Computed values

AuRhY₂ [No. 38] | r²SCAN | principal EFG component V_zz at the Au site -18.3 ×10²¹ V/m² | EFG asymmetry parameter η at the Au site 0.65 | size of the Au NMR quadrupolar coupling C_Q 242 MHz | highest ν_NQR(Au) 129 MHz
TiGeO₄ [No. 65], substitutional aluminum impurity at the germanium site (AlGe), optimal growth conditions for forming the defect | r2SCAN with HSE06 band edges | defect formation energy with E_F halfway between the VBM and CBM 0.59 eV
amorphous Si2N2O, F on N's site, mean over sites, Fermi level at the valence band's top, against F2 molecules and N2 molecules | HSE (remark: this method failed its lab check in oxides; a learned potential made the glass; a lower structure may be missing; the carrier often lies away from the defect) | formation energy in charge state 0 -0.48 eV
TaRhCoO₆ [No. 102] | HSE | computed band gap 1.10 eV